## PdAu2 (R-3m)
HSE results
theoretical band gap: 0.00 eV

## FeCoSi (P-62m)
r²SCAN results
relative change in magnetic moment per unit volumetric strain, (dM/M)/(dV/V): 0.61
bulk modulus −V(∂P/∂V): 203 GPa

## Li5Sr2Ag5 (Pmmm)
r²SCAN results
volume-specific absorption cross-section σ_abs/V of a small sphere in H₂O (400–700 nm): 48 μm²/μm³
volume-specific absorption cross-section σ_abs/V of a small sphere in H₂O (700–1350 nm): 3.3 μm²/μm³

## BaBi2O6 (P-31m)
r²SCAN results
average QTAIM charge of Ba: 1.71 e
average QTAIM charge of Bi: 2.58 e
average QTAIM charge of O: -1.15 e

## Pr2O2Te (I4/mmm)
r²SCAN results
elastic constant C11: 167 GPa
elastic constant C12: 41.6 GPa
elastic constant C13: 40.7 GPa
elastic constant C33: 115 GPa
elastic constant C44: 21.8 GPa
elastic constant C66: 52.6 GPa

## AgGaTe2 (R3m)
r2SCAN+rVV10 results
lightness (L*): 58
a*: 0.00
yellowness (b*): -7
chroma C*: 7

## tetragonal LaSeF
r²SCAN results
electron eff. mass (ab plane): 0.38 m_0
electron effective mass m_e* along the c direction: 1.2 m_0

## Sr2MgAu4Sn3 (P-4m2)
r²SCAN results
number of 5d electrons per gold atom in filled states: 9.7
occupied Au 5d band center relative to the Fermi level: -4.99 eV
number of 5s electrons per tin atom in filled states: 1.7
occupied Sn 5s band center relative to the Fermi level: -7.57 eV
number of 5p electrons per tin atom in filled states: 3.4
occupied Sn 5p band center relative to the Fermi level: -2.90 eV

## Ni2F5 (C2/m)
r2SCAN+U results
mean Ni Bader volume: 8.3 Å^3
mean F Bader volume: 12.6 Å^3

## CuAu2F12 (C2/c)
r²SCAN results
total magnetic moment per atom: 0.07 μB per atom

## CaRh2In2 (P4/mbm)
r²SCAN results
average QTAIM charge of Ca: 1.31 e
average QTAIM charge of Rh: -0.94 e
average QTAIM charge of In: 0.28 e

## Sc5NiRu4 (P4/mmm)
r²SCAN results
real part of the dielectric function at 633 nm: 2.3
imaginary part of the dielectric constant at a wavelength of 633 nm: 8.9

## Ca2Co2Ir3B4 (Fmmm)
r²SCAN results
shortest Co–B bond length: 1.99 Å
shortest Ir–B bond length: 2.17 Å
shortest Ca–B bond length: 2.83 Å

## Ba(H2Se)(SeH)2 (Pmc21)
r2SCAN+rVV10 results
electron effective mass: 0.74 m_0

## Na2HgOBr2 (Cmcm)
r2SCAN+rVV10 results
E_hull: 60 meV atom⁻¹
atomization energy per atom: 2.77 eV atom⁻¹
density: 4.54 g/cc
ΔH_f (incl. SOC): -1.300 eV atom⁻¹

## CsRb2KSb2O5 (Cm)
HSE results
theoretical direct gap E_g^dir: 3.91 eV
theoretical E_g^SOC: 3.90 eV
theoretical minimum direct band gap with spin-orbit coupling: 3.90 eV

## C18H20MnN4O8 (P-1)
r2SCAN+rVV10 results
conduction-band effective mass at 3° to the b direction: 1.8 m_0
conduction-band effective mass at 18° from [10−1]: 7.2 m_0
m_e* (29° from [100]): 28 m_0

## Pd5InS (P4/mmm)
r²SCAN results
resistivity–mean free path product along the worst axis: 20.5 ×10⁻¹⁶ Ω m²

## Cs2InCmI6 (Fm-3m)
HSE results
theoretical direct gap E_g^dir: 2.61 eV
theoretical E_g^SOC: 2.38 eV

## Ni12Pt3Zn (P4/mmm)
r²SCAN results
heat of formation: -0.09 eV atom⁻¹

## YScPdCu (F-43m)
r²SCAN results
number of 3d electrons per copper atom in filled states: 9.7
occupied Cu 3d band center relative to the Fermi level: -3.18 eV

## Zr2Nb3Fe (R-3m)
r²SCAN results
heat of formation: -0.01 eV atom⁻¹

## VSb(SeO3)4 (P21/c)
HSE results
theoretical band gap: 2.86 eV

## Zn5In (P4/mmm)
r²SCAN results
hyperbolic bandwidth: 0.00 eV
average interband ε₂ between 800 and 2500 nm: 57